Simulation summary

Crystal; Space group; System; Theory; Remark; Result
monoclinic hafnium oxide; P21/c, no. 14; Nb_Hf–O_i complex, charge 0, spin 1/2, about C1 symmetry; PBEsol on HSE06 geometries; this charge is never the stable one; "net spin on all the Hf atoms -0.02 electrons; net spin on all the Nb atoms 0.00 electrons; net spin on all the O atoms 1.02 electrons"
substitutional C_N in the TiN(001)-electrode/a-HfO2/TiN(001)-electrode stack; -; in the electrode's outer plane at interface 1, at a site bonded to 5 Ti, 8.6×10¹³ per cm²; HSE; "one site in one model; only its sign was checked against measurements"; shift of the electron barrier (positive if the effective work function rises) 0.03 eV
gaseous Ta(NtBu)(NEtMe)2; -; name: (tert-butylimido)bis(ethylmethylamido)tantalum; G0W0@ωB97X-D3(BJ)//ωB97X-D3(BJ); not checked against measurements; "binding energy of occupied level 25 (counted from the highest, with levels of like energy grouped) 21.8 eV; binding energy of occupied level 26 (counted from the highest, with levels of like energy grouped) 22.0 eV; binding energy of occupied level 27 (counted from the highest, with levels of like energy grouped) 23.9 eV; binding energy of occupied level 28 (counted from the highest, with levels of like energy grouped) 25.9 eV; binding energy of occupied level 29 (counted from the highest, with levels of like energy grouped) 27.3 eV"
initially bare Mo(110), then modified (added H: 21.5 per nm²); -; recoil ejection of H from the surface, kick along the outward normal to the H atom, which has 2 H-Mo bonds to the surface and is outermost, 0.84 nm² cell at 0 K, one trajectory after a recoil of 2.728 eV; r2SCAN molecular dynamics; -; "greatest force pulling the H back 2.08 eV/Å; rise of the H at the greatest force 0.80 Å; angle of its flight from the normal (as the H comes clear) 20 degrees; kinetic energy of its lateral motion (as the H comes clear) 0.02 eV; kinetic energy of the slab (as the H comes clear) 0.10 eV; largest displacement in the slab (as the H comes clear) 0.35 Å"
transition state of the gas-phase abstraction Cu(iPr-amd) + Cl → Cu(CH3CH(CH3)NC(CH2)NCH(CH3)CH3) + HCl; -; "doublet path; iPr-amd: N,N'-diisopropylacetamidinate"; ωB97X-D3(BJ); -; "magnitude of the imaginary frequency 1077 cm-1; C-Cl distance (additional bond between the two reactants) 2.83 Å; C-Cl Mayer bond order (additional bond between the two reactants) 0.13; total Hirshfeld charge on the first reactant's atoms 0.19 e; net spin population on the first reactant's atoms 0.60"
amorphous indium zinc oxide with an atomic In:Zn ratio of 1:5; -; "O atom (of a hydroxyl; neighbours Zn at 2.04 Å (which has 4 O), Zn at 2.06 Å (4 O), Zn at 2.09 Å (4 O); H at 0.977 Å; 0.98 Å from the defect) at interstitial H (charge -1; as a hydroxyl; nearest metals Zn at 2.4 Å, Zn at 2.4 Å, Zn at 2.5 Å, Zn at 2.6 Å and Zn at 2.6 Å)"; HSE06 ΔSCF on r2SCAN geometries; "a learned potential made the glass; it may ionize in a larger cell; metals trap two of the electrons, and in HSE06 such forms are almost never as stable as charge +1; includes a lasting rearrangement of the glass; without the cell's charged background, about 0.2 eV higher per unit of positive charge"; core-level O 1s binding-energy shift (relative to its element's mean in the defect-free film) 1.84 eV
interfacial O-vacancy–NH complex at the orthorhombic Hf0.5Zr0.5O2(100)/amorphous Al2O3 interface; -; 0.0 Å into the amorphous Al2O3 from interface 1; HISS; "one site in one model; shallow levels aren't counted; the passivant doesn't stay bonded at the defect; a more oxidized form may be more stable"; "stable charge with the Fermi level at the VBM of orthorhombic Hf0.5Zr0.5O2 4 e; stable charge with the Fermi level at the CBM of orthorhombic Hf0.5Zr0.5O2 0.00 e"
amorphous In-Ga-Zn oxide (In:Ga:Zn = 3:2:1); -; "O atom (bonded to 2 In, 1 Ga and 1 Zn; 3.18 Å from the defect) at an O vacancy holding one H (charge +1; as H on metal; the missing O was bonded to 1 In, 2 Ga and 1 Zn; nearest metals Ga at 1.9 Å, In at 2.4 Å, Zn at 2.5 Å, Ga at 2.6 Å and Ga at 3.5 Å)"; r²SCAN; "such values missed their lab check; a learned potential made the glass"; "quadrupole coupling C_Q of ¹⁷O 2.54 MHz; field-gradient asymmetry η 0.59"
α-cristobalite SiO2(101) with 4.9 single silanols per nm²; -; gain peak (mostly the antisymmetric deformation of CH3 bonded to N) in the infrared difference spectrum (after less before, reacting groups only, field normal to the surface, 20 cm-1 line width) of the step O-H* + HfCp(NMe2)3 → O-Hf(NMe2)3* + CpH, 1.6 nm² cell; r2SCAN+rVV10; "such values missed their lab check in r2SCAN+rVV10; the product may have lower forms"; harmonic wavenumber 1488 cm-1
inward diffusion of B at the Ni-terminated δ-Ni2Si(100) surface; -; axes b < a < c, 1.9 B atoms/nm², from its most stable site up to 2.15 Å deep to that 2.15 to 4.3 Å deep; BEEF-vdW on rescaled rev-vdW-DF2 geometries; "not checked against measurements; a whole plane shifted sideways, so it may depend on the slab's size"; overall barrier (without zero-point energy) 2.05 eV
amorphous In-Zn oxide (In:Zn = 5:1); -; "Zn atom (bonded to 4 O; 3.36 Å from the defect) at an O vacancy (charge 0; the missing O was bonded to 3 In; nearest metals In at 1.8 Å, In at 1.9 Å, In at 2.2 Å, Zn at 3.4 Å and Zn at 3.5 Å)"; r²SCAN; "such values missed their lab check; a learned potential made the glass; it may ionize in a larger cell; includes a lasting rearrangement of the glass"; "quadrupole coupling C_Q of ⁶⁷Zn 14.1 MHz; field-gradient asymmetry η 0.60"
Rh (rhodium); Fm-3m, no. 225; free-standing (111) slab, 3.08 nm thick,, 14 atomic layers, with 8 H atoms/nm² adsorbed in an ordered layer on the top face; RPBE on rescaled r2SCAN geometries; not checked against measurements; adsorption energy per H atom (against ½ H2, negative if bound, without zero-point energy) -0.37 eV
reaction N2H4* → 2 NH2* on Ru(0001) precovered with 2.0 tmm per nm²; -; 1.02 nm² cell, tmm: trimethylenemethane; RPBE//rev-vdW-DF2; not checked against measurements; reaction energy (each species adsorbed separately) -1.81 eV
Ta2AlC; P63/mmc, no. 194; vacancy-mediated Mg diffusion, on Al's site, paired with a vacancy of Al; r²SCAN; -; "magnetic moment of Mg (at the transition state) 0 μB; relaxation volume (at the transition state) 5.0 Å³; shortest Mg-Al distance (at the transition state) 2.58 Å; shortest Mg-Ta distance (at the transition state) 2.68 Å"
interstitial H in a non-crystalline In-Hf-Zn mixed oxide (In:Hf:Zn = 3:1:2 by moles of metal); -; -; DD-PBE0; "a learned potential made the glass; not checked against measurements; leaves out levels buried in the valence band; some of its traps are shallow in r2SCAN, and may ionise in a larger cell"; standard deviation over sites of the filled Kohn-Sham defect level (charge -1, as a hydroxyl beside two trapped electrons) 0.39 eV
layered hexagonal (held flat) AlN with Zn on 12.5% of the cation sites and W on 4.17% of the cation sites; -; stress-free, one quasi-random Al40Zn6W2N48 cell; DFT-LDA; not checked against measurements; energy relative to the wurtzite phase 156.4 meV per formula unit
single Fe adatom at a close-packed step on vicinal Ir(100); -; -; RPBE; -; energy at the step's foot relative to the terrace -0.180 eV
amorphous Ga-Zn oxide (Ga:Zn = 1:1); -; "Zn atom (bonded to 4 O; 2.36 Å from the defect) at interstitial H (charge -1; as a hydroxyl; nearest metals Zn at 2.2 Å, Zn at 2.4 Å, Ga at 2.5 Å, Ga at 3.0 Å and Ga at 3.0 Å)"; r²SCAN; "not checked against measurements; a learned potential made the glass; metals trap two of the electrons; includes a lasting rearrangement of the glass; without the cell's charged background, about 0.2 eV higher per unit of positive charge; with the core hole its sign may differ"; "initial-state Zn 1s binding-energy shift (relative to its element's mean in the defect-free film) -0.17 eV; initial-state Zn 1s binding-energy shift (relative to the same atom without the defect) -0.07 eV"
amorphous InGaZnO4 (cooled at 270 K/ps); -; "O atom (of a hydroxyl; neighbours In at 2.12 Å (which has 5 O), Zn at 2.17 Å (5 O), In at 2.37 Å (6 O); H at 0.973 Å; 0.97 Å from the defect) at interstitial H (charge +1; as a hydroxyl; nearest metals Ga at 2.6 Å, Zn at 2.7 Å, In at 2.7 Å, In at 3.0 Å and In at 3.0 Å)"; r2SCAN with a full core hole; "such values missed their lab check; a learned potential made the glass; includes a lasting rearrangement of the glass"; "shift of the onset of the O K-edge absorption (relative to the same atom without the defect) 1.41 eV; shift of the centroid of the O K-edge absorption (relative to the same atom without the defect) 1.01 eV"
F-terminated m-ZrO2(-111) (18.0 F nm⁻²); -; "ligand transfer F* + TiCl4 → Cl* + TiFCl3, which hands Cl to a top Zr atom (originally bonded to 5 F and 3 O; already with 2 Cl in place of as many F), 1.33 nm² cell"; ωB97M-V//r2SCAN+rVV10; "r2SCAN+rVV10 missed its lab check on barriers; a ligand has nearly transferred in the adsorbed state; a lower path may exist; other bonds change too; the products lie above the transition state; the saddle covers only part of the step; the starting surface has a lower form; the surface is metastable, as it has a lower form"; activation barrier (from the adsorbed state) 0.17 eV
otherwise unpassivated GaSb(110) surface; -; "reaction AsHC(CH3)3* → AsH* + H* + CH2C(CH3)2(g) (β-hydride elimination; the group's β H atom goes to a surface Sb atom that is three or more bonds from its site) at two bonded surface atoms (Ga-AsHC(CH3)3 and Sb-H), 1.58 nm² cell"; r2SCAN+rVV10; -; zero-point correction to the reaction energy (to the separated products) -0.20 eV
amorphous gallium zinc oxide with an atomic Ga:Zn ratio of 2:1; -; "O atom (bonded to 2 Ga and 1 Zn; 2.20 Å from the defect) at an O vacancy (charge +2; the missing O was bonded to 2 Ga and 1 Zn; nearest metals Ga at 1.9 Å, Ga at 2.1 Å, Zn at 2.5 Å, Ga at 3.4 Å and Ga at 3.5 Å)"; r²SCAN; "not checked against measurements; a learned potential made the glass; without the cell's charged background, about 0.2 eV higher per unit of positive charge; with the core hole its sign may differ"; "initial-state O 1s binding-energy shift (relative to its element's mean in the defect-free film) 0.14 eV; initial-state O 1s binding-energy shift (relative to the same atom without the defect) 0.74 eV"
unmodified tungsten (110); -; ordered monolayer of the phosphonic acid C7H9O3P (R-PO(OH)2 → RPO3H* + ½ H2, R = benzyl), 4.04 molecules per nm², 2 per cell; BEEF-vdW on rev-vdW-DF2 geometries; not checked against measurements; "reaction energy per molecule (from the uncoated surface and the gas, negative if favourable) -2.40 eV; work function of the uncoated surface 5.07 eV"
amorphous indium gallium zinc oxide with an atomic ratio of In:Ga:Zn = 1:4:1; -; "Ga atom (with a share of the trapped electrons; neighbours O at 1.96, 2.05, 2.05 and 2.16 Å; nearest metal Ga at 2.88 Å; 1.78 Å from the defect) at an O vacancy (charge 0; the missing O was bonded to 1 In and 2 Ga; nearest metals Ga at 1.8 Å, In at 1.8 Å, Ga at 2.6 Å, Ga at 3.3 Å and Ga at 3.3 Å)"; r2SCAN ΔSCF; "not checked against measurements; a learned potential made the glass"; core-level Ga 2p binding-energy shift (relative to its element's mean in the defect-free film) -0.39 eV